| Crystal | Method | Compression modulus [GPa] | measured |
|---|---|---|---|
| Ta4AlC3 MAX phase | rVV10 | 234 | bulk modulus 260 GPa |
| alpha-W | DFT-PBEsol | 326 | bulk modulus 300 GPa (single crystal, from elastic constants) |